Simulation summary

α-LiGaO2; r2SCAN shifted to the HSE06 gap; direct-transition absorption onset at α = 1 × 10⁴ cm⁻¹ 6.17 eV; theoretical absorption onset relative to the band gap 0.25 eV; direct-transition absorption onset at α = 10 × 10⁴ cm⁻¹ 6.56 eV; direct absorption coefficient at 589 nm 0.00 per μm; limiting efficiency of a 0.5-micrometre-thick solar cell based on the direct absorption spectrum 0.0 %